When thermal ALD of rhodium on Rh(111) with RhCp(C2H4)2 as the precursor, CH$_{3}$CH$_{2}$I as the first co-reactant and H$_{2}$ as the second (doses: 10 Pa for 2 s then 100 Pa for 10 s then 100 Pa for 10 s, with 5 s purges) is calculated with a mean-field microkinetic model on rev-vdW-DF2 (worse than guessing on published processes) (remark: this model missed its lab check; the model has no sink for the precursor's carbon, so any that stays limits growth; no growth of Rh, with solid C favoured; that may be false, as this functional puts deposition too far uphill), the net Rh growth per cycle (100 °C) is 0.025 atoms/nm² and the net Rh growth per cycle (200 °C) is 0.11 atoms/nm².